First-principles data

Task: estimate the rev-vdW-DF2//r2SCAN+rVV10 result for the reaction Ga* + 3 F* + 2 Hacac(g) → Ga vacancy + GaF(acac)2(g) + 2 HF(g) at a top Ga atom (originally bonded to 5 F) on GaF3(01-12) slab at its fivefold-coordinated site (2.01 nm² surface cell) (remark: r2SCAN+rVV10 missed its lab check on which materials etch).
Answer: overall reaction energy per atom removed 2.89 eV

Q: What does r2SCAN+rVV10 give for the reaction Al* + 3 F* + 3 Sn(acac)2(g) → Al(acac)3(g) + 3 SnF(acac)(g) at the added Al atom (originally bonded to 5 F) on α-AlF3(01-12) decorated with a single added AlF3 unit (1.92 nm² surface cell) (remark: this method missed its lab check on which materials etch)?
A: The overall reaction energy per atom removed is 1.61 eV.

Task: estimate the RPBE//r2SCAN+rVV10 result for the reaction Zr* + 4 F* + 2 CO(g) → Zr vacancy + ZrF4(CO)2(g) at a top Zr atom (originally bonded to 6 F) on (-111) surface of β-ZrF4 (1.80 nm² surface cell) (remark: not checked against measurements).
Answer: overall reaction energy per atom removed 0.39 eV

Q: What does HSE06-D3(BJ)//r2SCAN+rVV10 give for the reaction Al* + 3 Hhfac(g) → Al vacancy holding 3 H + Al(hfac)3(g) at a top Al atom (originally bonded to 3 O) on bare (0001) face of alpha-phase Al2O3 (1.37 nm² surface cell) (remark: r2SCAN+rVV10 missed its lab check on which materials etch)?
A: The overall reaction energy per atom removed is -3.11 eV.

Task: estimate the HSE06-D3(BJ)//r2SCAN+rVV10 result for the etch reaction HfF4(s) + 3 H2(g) → HfH3F(g) + 3 HF(g) of HfF4 bulk phase [C2/c] (remark: only r2SCAN+rVV10 has a lab check's verdict).
Answer: overall reaction energy per atom removed 8.77 eV

Task: estimate the RPBE//r2SCAN+rVV10 result for the reaction Hf* + 4 F* + 2 Al(CH3)3(g) → Hf vacancy + HfF2(CH3)2(g) + 2 AlF(CH3)2(g) at a top Hf atom (originally bonded to 6 F) on amorphous HfF4 (1.39 nm² cell) (remark: r2SCAN+rVV10 missed its lab check on which materials etch; one site of one small amorphous model).
Answer: overall reaction energy per atom removed 1.14 eV

Q: What does HSE06-D3(BJ)//r2SCAN+rVV10 give for the reaction Hf* + 4 F* + 4 CH3OH(g) → Hf vacancy + Hf(OCH3)4(g) + 4 HF(g) at a top Hf atom (originally bonded to 5 F and 1 O) on amorphous HfO2 with 6.7×10¹⁴ F atoms/cm² (1.19 nm² surface cell) (remark: r2SCAN+rVV10 missed its lab check on which materials etch; one patch of a glass that a learned potential made; the surface is metastable, as it has a lower form)?
A: The overall reaction energy per atom removed is 5.68 eV.

Task: estimate the HSE06-D3(BJ)//r2SCAN+rVV10 result for the reaction Zr* + 4 F* + 2 Hacac(g) → Zr vacancy + ZrF2(acac)2(g) + 2 HF(g) at a top Zr atom (originally bonded to already come out onto the surface, 6.4 Å from its site, and has 6 F) on fluorinated monoclinic ZrO2(-111) surface at a F coverage of 18.0 nm⁻² (restructured surface, 1.33 nm² supercell) (remark: r2SCAN+rVV10 missed its lab check on which materials etch; the surface has many rebuilt forms, and lower ones may exist; the surface is metastable, as it has a lower form).
Answer: overall reaction energy per atom removed 2.03 eV

Task: estimate the ωB97M-V//r2SCAN+rVV10 result for the etch reaction LaF3(s) + HCOOH(g) → LaF2(HCOO)(g) + HF(g) of LaF3 bulk phase [P-3c1] (remark: only r2SCAN+rVV10 has a lab check's verdict).
Answer: overall reaction energy per atom removed 4.50 eV